BaSrBiTaO₆ [R3] by SG4 (remark: doubtful: it includes the strain energy of another functional's geometry) -> mixing enthalpy with respect to R-3 Ba₂BiTaO₆ and R-3 Sr₂BiTaO₆ 3.564 meV per atom